At the MACE-MPA-0 (machine-learned potential) level, IrPtGe4 (P4/mmm) shows a shear modulus (Hill average) of 27.00 GPa, a Young's modulus (Hill average) of 75.89 GPa, an elastic constant C11 of 166.4 GPa, an elastic constant C12 of 114.2 GPa, an elastic constant C13 of 117.3 GPa and an elastic constant C33 of 168.5 GPa.